Calculated properties

Hg5ZnTe6 (Pmm2), Ga_Hg defect (site 1 of 3), 1/10 substitution by r2SCAN → cell parameter a 4.563 Å, unit cell dimension b 13.86 Å, length of lattice vector c 6.489 Å, average bond length at the dopant site (4 nearest neighbors) 2.699 Å, change in cell volume per atom -0.383 %
Ti4Pd4Zn (I4/mmm) by vdW-DF2 → density of electronic states g(E) within roughly 0.4 eV on either side of the Fermi level 1.030 states/eV per atom
Nb2WReSe8 (Pmm2), Bi_Re defect, 1/4 substitution by r2SCAN+D3(BJ) (remark: doubtful) → density of electronic states g(E) within roughly 0.4 eV on either side of the Fermi level 0.308 states/eV per atom, total magnetic moment per cell 5.991 μB, maximum atom-resolved spin moment 0.521 μB
Ti5Ru (P4/mmm) by SevenNet-0 (machine-learned potential) (remark: doubtful: it relaxed to a cell whose proportions differ from the given one's by over 8%) → formation enthalpy -0.29 eV atom⁻¹